Calculated properties

Formula  System  Theory  Remark  Initial-state chemical shift of the In 1s binding energy from its mean in the defect-free film [eV]  Change in the atom's initial-state In 1s binding energy on introducing the defect [eV]
a-InGaZnO₄ obtained at a quenching rate of 3 K ps⁻¹  In atom (neighbours O at 2.10, 2.15, 2.23, 2.32 and 2.50 Å; H at 1.77 Å; nearest metal Zn at 2.78 Å; 1.77 Å from the defect) at an O vacancy holding one H (charge -1; as H on metal; the missing O was bonded to 2 In and 1 Ga; nearest metals Ga at 1.7 Å, In at 1.8 Å, In at 2.2 Å, Ga at 3.3 Å and Zn at 3.5 Å)  r²SCAN  not checked against measurements; a learned potential made the glass; it may ionize in a larger cell; metals trap two of the electrons, and in HSE06 such forms are almost never as stable as charge +1; without the cell's charged background, about 0.2 eV higher per unit of positive charge; with the core hole its sign may differ  0.00  0.01